Computed values

crystal  space group  system  lab value  method  result
(1 1 1) alpha-W surface  -  10.9 Å film  W (Im-3m): mean surface energy = 2.9 J/m² (crystal-vapor)  PBEsol  surface energy 3.85 J/m²
(0 1 0) orthorhombic HfO$_2$ surface  Pca2$_1$  15.0 Å film  -  r2SCAN  ionization potential 7.38 eV